Computed values

Formula; Symmetry; System; Theory; Remark; Result
Al2Cu2Ag (101); P4/mbm, no. 127; 10.3 Å thick film; HISS; -; mean density of states in a window of roughly ±0.2 eV centred on E_F 0.252 states/eV per atom
InTeS2; R-3m; (10-10) surface, 6.5 Å film; GGA-PBEsol; doubtful; mean density of states in a window of roughly ±0.2 eV centred on E_F 0.286 states/eV per atom
MnV2S6; C2/m; sheet, 1 layer; rVV10; doubtful; "mean density of states in a window of roughly ±0.2 eV centred on E_F 0.385 states/eV per atom; spin polarisation near the Fermi level -49.17 %; largest atomic spin magnetic moment 1.954 Bohr magnetons"
InCu2Pd8 (100); C2/m, no. 12; 19.8 Å thick film; r²SCAN; -; mean density of states in a window of roughly ±0.2 eV centred on E_F 0.824 states/eV per atom
Ba4Mg5Y; P4/mmm; -; r²SCAN; -; mean density of states in a window of roughly ±0.2 eV centred on E_F 0.801 states/eV per atom
W4VTa3 (110); P4/mmm, no. 123; 6.7 Å thick film; GGA-PBEsol; doubtful; mean density of states in a window of roughly ±0.2 eV centred on E_F 0.905 states/eV per atom
IrLa (10-10); P63/mmc, no. 194; 7.7 Å thick film; r²SCAN+SOC; -; mean density of states in a window of roughly ±0.2 eV centred on E_F 0.578 states/eV per atom
Ti3Ru3Ni2Al2; Amm2; (010) surface, 8.3 Å film; vdW-DF2; -; mean density of states in a window of roughly ±0.2 eV centred on E_F 0.732 states/eV per atom
ZnCo2Y (11-20); R3m, no. 160; 4.0 Å thick film; GGA-PBEsol; -; "mean density of states in a window of roughly ±0.2 eV centred on E_F 1.068 states/eV per atom; spin polarisation near the Fermi level -24.65 %; largest atomic spin magnetic moment 1.171 Bohr magnetons"
NbCs2Br2I4 (110); C2/m, no. 12; 13.6 Å thick film; GGA-PBEsol; -; mean density of states in a window of roughly ±0.2 eV centred on E_F 1.076 states/eV per atom
CoNb (10-10); P63/mmc, no. 194; 8.6 Å thick film; GGA-PBEsol; -; mean density of states in a window of roughly ±0.2 eV centred on E_F 1.285 states/eV per atom
HfAuAg; P4/nmm; (100) surface, 8.6 Å film; r²SCAN; -; mean density of states in a window of roughly ±0.2 eV centred on E_F 0.619 states/eV per atom
Fe5O8; C2/m; (100) surface, 4.8 Å film; r²SCAN; doubtful; mean density of states in a window of roughly ±0.2 eV centred on E_F 0.165 states/eV per atom
Al5NiCo2 (100); I4mm, no. 107; 7.9 Å thick film; r²SCAN; -; mean density of states in a window of roughly ±0.2 eV centred on E_F 0.500 states/eV per atom
RuPrSi2 (010); P21/m, no. 11; 4.1 Å thick film; GGA-PBEsol; -; "mean density of states in a window of roughly ±0.2 eV centred on E_F 2.079 states/eV per atom; spin polarisation near the Fermi level 63.17 %; largest atomic spin magnetic moment 2.163 Bohr magnetons"
Pt3Nb; -; thin film exposing the (100) face, slab thickness of about 9 Å; GGA-PBEsol; -; mean density of states in a window of roughly ±0.2 eV centred on E_F 0.643 states/eV per atom